DFT results

| compound | space group | system | functional | remark | result | measured |
|---|---|---|---|---|---|---|
| SrMg4Zr | #187 | - | LDA | - | mean atomic volume 24.8 Å3/atom | - |
| B3 zinc(II) oxide | - | - | SevenNet-l3i5 (machine-learned potential) | - | G_Hill 39.08 GPa; E_Hill 107.0 GPa; elastic stiffness c11 161.0 GPa; elastic stiffness c12 123.3 GPa; elastic stiffness c44 63.38 GPa | ZnO (P63mc): shear modulus = 45.6 GPa (ceramic, pore-free), Young's modulus = 127 GPa |
| TiMoN2 | #187 | +2.4% [1-100] uniaxial strain | PBE | - | mean atomic volume 9.9 Å3/atom | - |
| KLaHf2O6 | #225 | - | PBE | - | mean atomic volume 14.1 Å3/atom | - |
| Y2Ge2Te5 | #164 | - | vdW-DF-cx | doubtful: it includes the strain energy of another functional's geometry | formation energy -0.83 eV atom⁻¹ | - |
| molybdenum disulphide | - | atomically thin sheet, under an in-plane biaxial strain of +1.6% | PBEsol | - | theoretical minimum direct energy gap 1.611 eV | - |
| TaTiSi4 | #22 | - | PBE | - | formation energy -0.52 eV atom⁻¹ | - |
| Pt3PdGeSi3 | #6 | -2% [100] uniaxial strain | PBE | - | near-Fermi-level density of states (DOS, window half-width ≈ 0.2 eV) 0.238 states/eV per atom | - |
| ZrTaNb5N7 | #8 | - | PBEsol | - | near-Fermi-level density of states (DOS, window half-width ≈ 0.4 eV) 0.368 states/eV per atom | - |
| NbSeTe | #156 | (0001)-plane biaxial strain: +0.75% | PBE+D3(BJ) | - | perpendicular strain ε_⊥ along the (0001) normal -0.331 % | - |
| ordered Sn0.5Si1.5GeC | #6 | (010)-plane biaxial strain: +0.8% | r²SCAN | - | near-Fermi-level density of states (DOS, window half-width ≈ 0.2 eV) 0.041 states/eV per atom; strain-induced change in total energy 1.797 meV atom⁻¹; ⟨σ_∥⟩ (tension positive) 2.212 GPa | - |
| Fe2Pt2Ni | #107 | - | PBEsol | - | formation energy -0.05 eV atom⁻¹ | - |
| BaFe2PAs | I4mm | - | PBEsol | - | theoretical VBM–CBM gap 0.00 eV | - |
| PdPtGeSi | #6 | - | PBE | - | mean atomic volume 16.0 Å3/atom | - |
| SrAlGe | #187 | at the lattice parameters of BaAlGe | r²SCAN | without LO-TO splitting | maximum zone-center phonon frequency (no LO-TO splitting) 340 cm⁻¹ | - |
| MnCo3PbSn3 | #146 | - | PBEsol | - | mean atomic volume 16.0 Å3/atom | - |
| Ga4TeSe2S | P3m1 | -1% uniaxial strain along [11-20] | PBE+D3(BJ) | - | mean transverse normal strain 0.222 % | - |
| YGa3 | #221 | - | PBEsol | - | mean atomic volume 18.6 Å3/atom | - |
| RuFeCd2O6 | #63 | - | PBE+U | - | lattice parameter a 9.638 Å; unit-cell parameter b 12.94 Å; c lattice constant 5.642 Å | - |
| SnGeSi10 | Cm | +2.4% biaxial strain in the (001) plane | PBEsol | - | mean atomic volume 22.1 Å3/atom | - |
| scandia | #167 | -2% [1-100] uniaxial strain | rev-vdW-DF2 | - | strain-induced change in total energy 3.427 meV atom⁻¹; tension-positive uniaxial stress -4.671 GPa | - |
| Ru3CN2 | Amm2 | - | AM05 | doubtful: it includes the strain energy of another functional's geometry | formation energy 0.67 eV atom⁻¹ | - |
| CuAl2SiO6 | #164 | - | optB88-vdW | - | near-Fermi-level density of states (DOS, window half-width ≈ 0.2 eV) 0.299 states/eV per atom; spin polarisation of the electronic states near the Fermi level -96.05 %; largest atomic spin magnetic moment 0.617 μB | - |
| KYZr2O6 | #38 | - | SevenNet-0 (machine-learned potential) | - | formation energy -3.10 eV atom⁻¹ | - |